Calculated properties

According to r2SCAN+rVV10, the reaction Si-OH + HBr → Si-Br + H2O of one molecule with one Si-OH bond in amorphous SiO2 network averaging 1/6 OH group per Si atom (model stoichiometry Si36O75H6) (for a representative 1.61 Å bond between the Si under attack (bound to 4 O) and the leaving-group O (bound to 1 H and 1 Si, bond angle 120°)) (remark: the glass is a bond-switching model) has a calculated gamma-point energy gap of the simulation cell before exposure to the molecule of 6.12 eV, a calculated zone-center band gap of the supercell with the intact molecule next to the reaction site of 4.99 eV and a calculated Γ-point electronic gap of the cell in the reaction's final state of 5.67 eV.
According to GGA-PBEsol, a single Au adatom on monolayer MoS2 under 3% of biaxial tension (remark: the same calculation in r2SCAN+rVV10 missed its lab check on metal adatoms) has an energy change on adsorbing an isolated atom on the surface (negative if bound) of -1.058 eV.
At the r2SCAN+rVV10 + harmonic transition-state theory on rescaled rev-vdW-DF2 geometries and vibrations level, outward diffusive transport of F at the mixed Co–Si termination of CoSi2(110) (9.9 F/nm² adlayer (8/cell), weakest-bound atom, 2.15–4.3 Å deep → subsurface ≤ 2.15 Å deep, most stable site of each range, rest on the surface) (remark: not checked against measurements; the shallow and deep sites lie at nearly one depth; the layer reconstructs the surface, and other reconstructions may be lower; a host atom moved far off its site) shows a rate constant at 200 °C expressed as log₁₀(k/s⁻¹) of 3.7, a rate constant at 300 °C expressed as log₁₀(k/s⁻¹) of 5.3 and a rate constant at 400 °C expressed as log₁₀(k/s⁻¹) of 6.4.
According to PBEsol + defect scattering theory, a vacancy on the Os sublattice paired with C at an interstitial site in AlOs (No. 221) (remark: not checked against measurements; spin-orbit coupling would change it) has a residual resistivity per atomic percent in the dilute limit of 11.1 μΩ cm per at.%.
According to HSE06 on r2SCAN geometries, As on O's site at the threading edge (a-type) dislocation in ZnO (P63mc) (Burgers vector 1/3⟨11-20⟩, line along [0001], glide plane (1-100), core structure: 8 ring, one defect per 10.4 Å of line) (remark: not checked against measurements) has a charge transition level ε(+1/-1) at the dislocation core, relative to the bulk VBM of 2.02 eV.
At the r2SCAN+rVV10//rev-vdW-DF2 level, the conversion of one adsorbed N2H4 to 2 adsorbed NH2 species on the molybdenum (321) surface precovered by C6H6 at an areal density of 1.2 per nm² (in-plane cell area 1.67 nm²) (remark: the same calculation in rev-vdW-DF2 missed its lab check on clean surfaces' barriers; no saddle was found on the path; the clean surface's cell may differ in width) shows a change in peak energy of the proposed reaction pathway from the clean surface, both referenced to the gas phase of 0.05 eV.
At the optB86b-vdW on r2SCAN geometries level, a substitutional Mo impurity at the Si site in Ni3Si (No. 221) (remark: not checked against measurements) shows a solution energy of Mo relative to bulk Mo and bulk Si of 1.80 eV.
At the r2SCAN+rVV10 level, a 2-atom Mn cluster on monolayer 1T-HfS2 (lowest form found, unreacted with the surface) (remark: this method missed its lab check) shows an energy gain per atom on clustering of isolated adatoms (positive if clustering is favorable) of -0.30 eV, an energy cost of splitting off one atom as an isolated adatom of -0.59 eV and a cluster binding energy per atom with respect to atoms in vacuum (> 0 if bound) of 2.10 eV.
According to HSE06 on r2SCAN+rVV10 geometries, a 3R-like WGe2N4 homobilayer with the stacking sequence AbBcBbA BcCaCcB (anion positions in capital letters, lowest atomic plane first) (remark: not checked against measurements) has a ⟨φ⟩_top − ⟨φ⟩_bottom (layer averages of the electrostatic potential at the atoms) of 119.1 mV.
At the r2SCAN+rVV10 level, an unsupported (201) nanosheet comprising 8 cationic layers of antipolar Pbca-HfO2 (indexing cell 10.0 Å × 5.2 Å × 5.0 Å, H2O uptake of 3 per 74 Å² per side) (remark: not checked against measurements; sensitive to the arrangement of H) shows a cation layer 7–8 spacing (numbering from the higher-E_vac side) of 1.661 Å.
At the rev-vdW-DF2//r2SCAN+rVV10 level, an uncovered Nb(110) surface (surface area of 0.92 nm² per cell) shows an electron work function of 4.72 eV.
According to r2SCAN on HSE06 geometries, Si on In's site next to Zn on In's site in bixbyite In2O3 (Ia-3) (charge +1, spin 1/2, on the In site with 6 O at a mean 2.19 Å and the In site with 6 O at a mean 2.19 Å, about C1 symmetry, nucleus: O with 1 Si at 1.65 Å and 1 In at 2.33 Å, 2.23 Å from the atom with the most spin) (remark: a lower, rearranged state exists) has a ¹⁷O CQ of 6.68 MHz and a N↑ − N↓ in the atom's Voronoi cell of 0.410 electrons.
At the RPBE on r2SCAN geometries level, a substitutional Ca impurity at the Si site in TiSi (No. 62) (chemical-potential range limited by precipitation of the pure elements or by vacancies forming spontaneously, without other compounds as competing phases) (remark: not checked against measurements) shows a solution energy of Ca under Ti-rich conditions, relative to bulk Ca of 3.48 eV and a solution energy of Ca under Si-rich conditions, relative to bulk Ca of 4.96 eV.
At the HSE06 on r2SCAN geometries level, a Ga atom (bonded to 4 O; to 5 O without the defect; 1.95 Å from the defect) at an O vacancy (charge +2; the missing O was bonded to 1 In and 2 Ga; nearest metals Ga at 2.0 Å, In at 2.6 Å, Zn at 2.8 Å, Ga at 2.8 Å and Ga at 3.2 Å) in low-density amorphous InGaZnO4 (5.24 g/cm³) (remark: such values missed their lab check; a learned potential made the glass; includes a lasting rearrangement of the glass) shows a gallium-71 quadrupolar coupling C_Q of 9.3 MHz.
According to rev-vdW-DF2, the band of the rock of CH3 bonded to N (the highest in wavenumber of 3 such; 3 modes per cell) at the reacting site after the step O-H* + Hf(NMe2)4 → O-Hf(NMe2)3* + HNMe2 on MgO(111) bearing 13.1 bridging OH per nm² (in-plane cell area of 0.9 nm²) (remark: not checked against measurements; the product may have lower forms) has a surface-normal component of the infrared intensity per cell of 13 km/mol.
At the DD-r2SCAN level, H at an interstitial site paired with a substitutional Y impurity at the Al site in alpha-Al2O3 (ground-state configuration in each charge state) (remark: not checked against measurements) shows a trace of the relaxation volume tensor for q = -1, EF at the VBM of 18.2 Å^3, a ΔV_rel (q = -1, EF = EC) of 10.1 Å^3, a ∂E^f/∂ε_biax, (001) plane, tensile ε > 0, q = -1, EF = VBM of -693 meV/% and a ∂E_form/∂ε for [100] uniaxial loading with free lateral relaxation, tensile strain positive, charge -1, Fermi energy at the VBM of -244 meV/%.